Ge2SeTe, 2D sheet, biaxial in-plane strain ε = +0.5% by r2SCAN+rVV10 => valence band maximum below the vacuum level 4.41 eV
CoNiSn (P3m1) by PBE => net magnetic moment μ 0.23 μB per atom
Mn2AuAl (Pmmm), (001) in-plane biaxial strain of +1.5%, no out-of-plane cell relaxation by PBEsol => net magnetic moment μ 1.55 μB per atom
YScTa2O8 (P2), [010] axis strained uniaxially by +1.6% by PBE => electron effective mass m* 1.75 mₑ
silicon dioxide (SiO2) (Ima2) by PBEsol => longest O bond length in the first coordination shell 1.623 Å
zinc(II) oxide (ZnO), (11-20) in-plane biaxial strain of +3%, no out-of-plane cell relaxation by WC => computed direct gap E_g,dir 0.471 eV [experimental value: unstrained ZnO (P63mc): band gap 3.37 eV (300 K)]
Cs2SnGeI6 (P4/m), -1% uniaxial strain along [001] by SevenNet-l3i5 (machine-learned potential) => V/N 45.9 Å^3/atom
Cs6NiCdO2 (P-6m2), -1% biaxial strain in the (10-10) plane by MACE-MPA-0 (machine-learned potential) => strain energy per atom 0.306 meV/atom, average in-plane stress (tensile positive) -0.099 GPa
L12 AuAg3 by r2SCAN (remark: doubtful) => mean Fermi velocity ⟨v_F⟩ 11.25 10⁵ m/s
TiWS3Se (P3m1) by optB88-vdW => V/N 19.7 Å^3/atom
TaNbCN (P4/mmm) by MACE-MPA-0 (machine-learned potential) => Voigt–Reuss–Hill shear modulus 112.1 GPa, Young's modulus (Voigt–Reuss–Hill average) 302.7 GPa, C11 550.7 GPa, C12 351.3 GPa, C13 191.6 GPa, C33 491.3 GPa
Pb6SeTe5 (P2/m) by GFN1-xTB (tight binding) (remark: without LO-TO splitting) => ω_max(Γ) 172 1/cm
InGaSe2, 2D sheet by PBEsol (remark: doubtful) => EA 4.21 eV
WCrSi4 (Cmmm), +1.6% biaxial strain in the (001) plane by BLYP => near-Fermi-level density of states (DOS, window half-width ≈ 0.2 eV) 0.099 states/eV per atom
Y3SiN4Br (P-43m), +4.5% [110]/[001] shear strain by PBE => ⟨d_NN⟩ 2.102 Å, minimum first-shell distance around Br 2.612 Å, longest Br bond length in the first coordination shell 2.755 Å
CdPbO2 (P4mm) by rev-vdW-DF2 (remark: doubtful) => directional harmonic mean hole mass ⟨1/m_h*⟩⁻¹ 0.689 mₑ